Calculations on orthorhombic Co₂Sc₃Si₃ in Cmcm with r2SCAN yield a ΔEf of -0.8 eV per atom. Calculations on Y3C4S in P4/mmm with r2SCAN yield a ΔEf of -0.7 eV per atom. Calculations on tetragonal ZnP₄ in P4₁2₁2 with r2SCAN yield a ΔEf of -0.1 eV per atom. With r2SCAN, we obtain for tetragonal Eu₂TeF₂ in I4/mmm a ΔEf of -3.2 eV per atom. Calculations on trigonal BiOF in P31m with r2SCAN+D4 yield a ΔEf of -1.8 eV per atom. With r2SCAN, we obtain for tetragonal AlCeGe in I4₁md a ΔEf of -0.7 eV per atom. Calculations on monoclinic ReFeCe₂N₆ in P2₁/c with r2SCAN yield a ΔEf of -0.8 eV per atom. Calculations on orthorhombic Mn₄LuSi₂ in Cmmm with r2SCAN yield a ΔEf of -0.4 eV per atom.